HSE06 gives Ra2SrCaBr8 in C2/m (under uniaxial strain of +1% in the [010] direction) an atomic volume of 36.7 Å³/atom.

Measurements on unstrained Fe3Al (Fm-3m) find a band gap of 0 eV (metallic, no gap). TASK predicts that D03-ordered Fe3Al (-1% isotropic strain within the (001) plane) has a calculated band gap of 0.00 eV.

PBEsol gives MgNi2Si2 in I4/mmm a N(E) within ~0.2 eV of EF of 0.491 states/eV per atom, a polycrystalline shear modulus in the Voigt-Reuss-Hill approximation of 28.85 GPa, a modulus of elasticity (Hill average) of 80.65 GPa, an elastic stiffness coefficient c11 of 177.8 GPa, an elastic stiffness coefficient c12 of 82.93 GPa and an elastic stiffness coefficient c13 of 116.6 GPa.

WC predicts that SrPdIrGe2 in I-4m2 has an atomic volume of 19.1 Å³/atom.

PBEsol predicts that CuYSn in P63mc has an atomic volume of 20.8 Å³/atom.

When unstrained SiC (wurtzite, P63mc) is measured, the refractive index is 2.648 (at 589.5 nm). When unstrained SiC (α) is measured, the electronic permittivity is 6.7 (from n squared). PBEsol predicts that 33R-SiC in R3m (+0.5% biaxial strain in the (11-20) plane) has a lowest q = 0 optical phonon frequency ν_opt (minus sign if imaginary) of 81.44 cm^-1, a mean clamped-ion dielectric constant of 7.207 and a long-wavelength index of refraction (isotropic average) of 2.685.

PBEsol predicts that Hf2AgCu in P4/mmm has a bulk modulus B0 of 127 GPa.

PET-OMat-S (machine-learned potential) gives Sr2YScAg4Zn2 in C222 an atomic volume of 25.1 Å³/atom.